DFT results

reduced-density amorphous InGaZnO4 (ρ = 5.24 g cm⁻³), O atom (bonded to 3 In and 1 Zn; 2.54 Å from the defect) at an O vacancy (charge 0; the missing O was bonded to 2 In and 2 Zn; nearest metals In at 1.7 Å, Zn at 1.9 Å, In at 2.1 Å, Zn at 2.1 Å and Ga at 3.4 Å) | r2SCAN meta-GGA (remark: such values missed their lab check; a learned potential made the glass) | C_Q (e²qQ/h) of ¹⁷O: 2.31 MHz | EFG asymmetry parameter η: 0.79